Within PBE, Ta2LiAgO6 in R3, No. 146 is found to have a bulk modulus of 111 GPa.

Zr2Hf2GeO10 in R-3m, No. 166 was studied in MACE-MPA-0 (machine-learned potential), where its bulk modulus equals 232 GPa.

Bi2NaKO6 in R3, No. 146 was studied in SevenNet-0 (machine-learned potential), where its bulk modulus equals 49 GPa.

AgSr2O6I in Fm-3m, No. 225 was studied in MACE-MPA-0 (machine-learned potential), where its bulk modulus equals 92 GPa.

HfV in Pm-3m, No. 221 was studied in CHGNet 0.3.0 (machine-learned potential) (remark: not the ground state), where its bulk modulus equals 162 GPa.

Within SevenNet-0 (machine-learned potential), face-centered cubic ruthenium metal is found to have a bulk modulus of 273 GPa. When Ru (hexagonal, P63/mmc) is measured, the bulk modulus is 321 GPa.

VTa3C4 in Pm-3m, No. 221 was studied in SevenNet-0 (machine-learned potential), where its bulk modulus equals 336 GPa.

Within MACE-MPA-0 (machine-learned potential), Al2IrTa in I-4m2, No. 119 is found to have a bulk modulus of 210 GPa.